Calculated properties

Calculations on a Mo_i center in ordered InAs0.25P0.75 (space group P-43m, #215) (alloy with an ordered atomic arrangement) with r2SCAN+rVV10 yield a shortest Mo–P bond length, q = +4 of 2.41 angstrom, a shortest Mo–P bond length, q = +3 of 2.76 angstrom, a shortest Mo–P bond length, q = +2 of 2.70 angstrom, a shortest Mo–P bond length, q = +1 of 2.76 angstrom and a shortest Mo–P bond length, q = 0 of 2.49 angstrom.